Computed values

MgAl₂Ge₂ (P3̄m1) by r2SCAN => ratio of bulk to shear moduli (K/G) 1.75, longitudinal speed of sound 5.59 km s⁻¹, shear wave velocity 3.18 km s⁻¹, Debye-averaged speed of sound 3.54 km s⁻¹, θ_Debye 390 K, minimum lattice thermal conductivity 0.91 W/m·K
KNa₂InCl₄ (P2/m) by r²SCAN with spin–orbit coupling => valence-band spin splitting Δv 0.00 meV, spin-splitting parameter α of the valence band 0.00 eV Å, conduction-band spin splitting 0.00 meV, conduction-band spin-splitting coefficient α 0.00 eV Å
SrPt₂Al₄ (Pnma) by r2SCAN => bulk resistivity times mean free path along the axis where the product is largest 63.5 ×10⁻¹⁶ Ω m²
AgMoO₃F (P2₁/m) by r2SCAN => C11 126 GPa, C12 65.0 GPa, C13 41.4 GPa, C22 208 GPa, C23 54.1 GPa, C33 74.8 GPa
CaZnSnO₄ (Imma) by r2SCAN => me* along b 0.31 m_e, electron m* (∥ c) 0.35 m_e, effective mass of electrons along the crystallographic a axis 0.38 m_e
Hf3Si (Pm-3m) by r2SCAN => wavelength of the dip in reflectivity 650 nm, dip reflectance 60 %
Sc₂MgInN (P4/mmm) by r2SCAN => minimum Mg–N interatomic distance 2.17 Å, minimum Sc–N interatomic distance 2.23 Å, minimum Sc–In interatomic distance 3.11 Å
NaTlRuCl₆ (C2) by r²SCAN+rVV10 => absolute local spin moment on Ru including SOC 1.29 Bohr magnetons
AcTeCl (Pnma) by r²SCAN+rVV10 => Ac 6d electron count per atom (filled states) 1.8, Ac 5f electron count per atom (filled states) 0.4, mean energy of the filled actinium 5f states measured from the valence band edge -2.81 eV, Te 5s electron count per atom (filled states) 1.6, mean energy of the filled tellurium 5s states measured from the valence band edge -9.85 eV, Te 5p electron count per atom (filled states) 4.5
LiCuF₄ (C2/m) by r2SCAN => electron DOS effective mass 4.3 m_e, CB effective density of states at 300 K 2.2e+20 cm^-3, hole eff. mass 3.9 m_e, DOS effective mass m*_DOS (holes) 11 m_e, Nv at 300 K 8.6e+20 cm^-3, energy offset between the first and second valence bands 0.51 eV
C7H6ClN5Zn (Cc) by r²SCAN+rVV10 => C46 -3.4 GPa
alpha-RuI₃ (R3̄) by HSE06 => max abs(m) in Ru atomic spheres 0.80 Bohr magnetons